Computed values

Compound, Symmetry, Method, Calculated direct band gap [eV]
MoO5Sr2, "P2_1/c, #14", r²SCAN+rVV10, 3.12